Relaxed structures from a DFT study of a vacancy of Se next to a vacancy of Zn in ZnSe (F-43m)

They can include metastable forms and reference structures, such as a clean host or a free molecule. Learned potentials proposed many of the starting structures, and made any amorphous part.

A periodic cell (127 Se and 127 Zn atoms, charge -2), relaxed in r2SCAN:
254
Lattice="-11.3332 11.3332 11.3332 11.3332 -11.3332 11.3332 11.3332 11.3332 -11.3332" pbc="T T T"
Zn 10.839 8.808 -8.808
Zn 8.806 10.841 -8.806
Se 12.612 9.897 -7.236
Se 9.897 12.613 -7.236
Se 9.902 7.129 -7.129
Se 15.553 7.105 -7.105
Se 7.128 9.902 -7.128
Se 7.104 15.554 -7.105
Zn 14.059 8.54 -5.779
Zn 8.539 14.06 -5.779
Zn 5.656 5.656 -5.656
Zn 11.315 5.711 -5.711
Zn 16.971 5.685 -5.685
Zn 8.48 8.48 -5.676
Zn 5.711 11.316 -5.711
Zn 11.329 11.329 -5.741
Zn 5.685 16.971 -5.685
Se 9.922 4.267 -4.267
Se 15.579 4.253 -4.253
Se 12.739 7.1 -4.271
Se 4.266 9.923 -4.267
Se 9.915 9.916 -4.269
Se 7.099 12.739 -4.271
Se 4.253 15.58 -4.253
Se 4.243 4.243 -4.243
Se 7.074 7.074 -4.238
Zn 14.157 5.68 -2.853
Zn 5.679 14.158 -2.853
Zn 5.642 2.814 -2.814
Zn 11.334 2.843 -2.843
Zn 17.015 2.834 -2.834
Zn 2.813 5.643 -2.814
Zn 8.498 5.66 -2.829
Zn 5.66 8.498 -2.829
Zn 11.322 8.51 -2.848
Zn 2.843 11.335 -2.843
Zn 8.509 11.322 -2.848
Zn 2.833 17.015 -2.834
Se 4.23 1.414 -1.414
Se 9.916 1.423 -1.422
Se 15.61 1.404 -1.404
Se 1.414 4.231 -1.414
Se 7.08 4.246 -1.415
Se 12.76 4.249 -1.418
Se 18.425 4.232 -1.403
Se 4.246 7.08 -1.415
Se 9.92 7.083 -1.415
Se 15.58 7.079 -1.42
Se 1.422 9.916 -1.422
Se 7.083 9.921 -1.415
Se 4.248 12.761 -1.418
Se 1.403 15.611 -1.404
Se 7.078 15.581 -1.42
Se 4.232 18.425 -1.403
Zn 19.904 2.741 -0.066
Zn 2.74 19.904 -0.066
Zn 5.626 -0.002 0.003
Zn 11.332 0.003 -0.003
Zn 17.074 -0.004 0.004
Zn 8.49 2.829 0.006
Zn 14.189 2.826 -0.001
Zn -0.003 5.627 0.003
Zn 17.008 5.648 -0.007
Zn 5.655 5.655 0.009
Zn 11.339 5.664 0.001
Zn 2.829 8.49 0.006
Zn 8.501 8.501 0.004
Zn 14.165 8.496 -0.002
Zn 0.003 11.333 -0.003
Zn 5.663 11.339 0.001
Zn 2.825 14.19 -0.001
Zn 8.495 14.165 -0.002
Zn 5.648 17.009 -0.007
Zn -0.004 17.075 0.004
Zn 2.761 2.761 0.069
Se 1.321 1.321 1.315
Se 4.221 -1.412 1.412
Se 9.911 -1.414 1.414
Se 15.601 -1.418 1.418
Se 18.569 1.28 1.436
Se 7.074 1.416 1.42
Se 12.752 1.417 1.416
Se -1.413 4.221 1.412
Se 4.241 4.242 1.415
Se 9.916 4.249 1.419
Se 15.634 4.2 1.428
Se 1.416 7.075 1.42
Se 7.082 7.083 1.418
Se 12.766 7.067 1.424
Se -1.415 9.911 1.414
Se 4.249 9.916 1.419
Se 9.919 9.919 1.422
Se 1.416 12.753 1.416
Se 7.066 12.766 1.424
Se -1.418 15.602 1.418
Se 4.199 15.634 1.428
Se 1.279 18.569 1.437
Zn 5.638 -2.807 2.807
Zn 11.329 -2.832 2.832
Zn 8.491 0.01 2.839
Zn 14.18 -0.011 2.823
Zn 2.741 0.066 2.762
Zn 0.066 2.741 2.762
Zn 17.112 2.726 2.793
Zn 5.647 2.833 2.842
Zn 11.335 2.832 2.837
Zn -2.807 5.638 2.807
Zn 2.832 5.648 2.842
Zn 14.2 5.632 2.829
Zn 8.499 5.669 2.842
Zn 0.009 8.492 2.839
Zn 5.668 8.5 2.842
Zn 11.343 8.494 2.842
Zn -2.833 11.33 2.832
Zn 2.832 11.335 2.837
Zn 8.493 11.343 2.842
Zn -0.011 14.181 2.823
Zn 5.632 14.201 2.829
Zn 2.726 17.113 2.793
Zn 17.009 -2.853 2.853
Zn -2.853 17.009 2.853
Se 7.077 -1.416 4.249
Se 12.748 -1.412 4.25
Se 4.232 1.403 4.241
Se 15.604 1.406 4.234
Se 1.402 4.232 4.241
Se -1.416 7.078 4.249
Se 1.405 15.605 4.234
Se 9.915 -4.251 4.251
Se 15.571 -4.259 4.259
Se 9.909 1.433 4.267
Se 12.752 4.247 4.254
Se 7.081 4.256 4.262
Se 4.255 7.081 4.262
Se 9.917 7.084 4.256
Se 15.588 7.071 4.252
Se -4.251 9.916 4.251
Se 1.432 9.91 4.267
Se 7.084 9.917 4.256
Se 12.749 9.914 4.258
Se -1.413 12.748 4.25
Se 9.913 12.749 4.258
Se 4.247 12.753 4.254
Se -4.259 15.572 4.259
Se 7.071 15.589 4.252
Zn 11.324 -5.678 5.678
Zn 8.49 -2.833 5.664
Zn 14.162 -2.835 5.673
Zn 5.648 0.007 5.658
Zn 11.332 0.006 5.67
Zn 2.833 2.834 5.651
Zn 14.186 2.825 5.654
Zn 8.504 2.867 5.701
Zn 0.006 5.648 5.658
Zn 5.685 5.685 5.695
Zn 11.34 5.676 5.685
Zn -2.834 8.491 5.664
Zn 2.867 8.505 5.701
Zn 8.526 8.527 5.695
Zn 14.165 8.491 5.686
Zn -5.679 11.325 5.678
Zn 0.006 11.332 5.67
Zn 5.675 11.34 5.685
Zn 11.33 11.331 5.706
Zn -2.835 14.163 5.673
Zn 2.824 14.186 5.654
Zn 8.491 14.166 5.686
Se 4.199 -1.428 7.032
Se -1.428 4.2 7.032
Se 9.918 -7.091 7.091
Se 7.071 -4.252 7.078
Se 12.748 -4.253 7.087
Se 9.914 -1.417 7.084
Se 1.403 1.404 7.056
Se 7.078 1.42 7.086
Se 12.751 1.427 7.084
Se 4.253 4.253 7.087
Se 9.905 4.301 7.133
Se -4.252 7.071 7.078
Se 1.419 7.079 7.086
Se 7.104 7.105 7.112
Se 12.735 7.092 7.101
Se -7.092 9.919 7.091
Se -1.417 9.915 7.084
Se 4.301 9.905 7.134
Se 9.921 9.921 7.112
Se -4.253 12.749 7.087
Se 7.092 12.736 7.101
Se 1.427 12.751 7.084
Zn 8.491 -5.686 8.501
Zn 5.632 -2.829 8.466
Zn 11.327 -2.843 8.504
Zn 2.825 0.001 8.477
Zn 8.495 0.002 8.501
Zn 0.001 2.826 8.477
Zn 5.679 2.853 8.508
Zn 11.334 2.857 8.508
Zn -2.829 5.632 8.466
Zn 2.852 5.68 8.508
Zn -5.686 8.491 8.501
Zn 0.002 8.496 8.501
Zn -2.843 11.328 8.504
Zn 2.856 11.335 8.508
Zn 11.264 -8.572 8.572
Zn 8.539 5.779 8.607
Zn 5.779 8.54 8.607
Zn 11.399 8.571 8.592
Zn -8.572 11.264 8.572
Zn 8.571 11.4 8.592
Se 9.913 -4.258 9.917
Se 1.416 -1.416 9.914
Se 7.066 -1.424 9.9
Se -1.417 1.417 9.914
Se 4.248 1.418 9.906
Se 9.917 1.419 9.917
Se 1.418 4.249 9.906
Se 7.099 4.271 9.927
Se -1.424 7.067 9.9
Se 4.271 7.1 9.927
Se -4.259 9.914 9.917
Se 1.419 9.917 9.917
Se 10.018 -10.012 10.012
Se -10.013 10.019 10.012
Se 9.897 7.236 10.053
Se 7.236 9.897 10.053
Zn 8.493 -2.841 11.323
Zn 0.003 0.003 11.334
Zn 5.663 -0.001 11.327
Zn 2.843 2.843 11.332
Zn 8.51 2.848 11.344
Zn -0.002 5.663 11.327
Zn -2.842 8.494 11.323
Zn 2.847 8.51 11.344
Zn 5.711 5.711 11.351
Zn 8.807 8.807 11.826
Se 7.084 -4.256 12.749
Se 7.083 1.415 12.746
Se 4.266 4.267 12.744
Se -4.256 7.084 12.749
Se 1.414 7.083 12.746
Se 4.249 -1.419 12.75
Se 1.422 1.423 12.75
Se -1.419 4.249 12.75
Se 7.128 7.129 12.764
Zn 5.668 -2.842 14.167
Zn 2.829 -0.006 14.176
Zn -0.006 2.829 14.176
Zn 5.66 2.829 14.168
Zn -2.843 5.669 14.167
Zn 2.829 5.66 14.168
Se 4.246 1.416 15.586
Se 1.415 4.246 15.586
Zn 2.813 2.814 17.024
Se 1.414 1.414 18.436
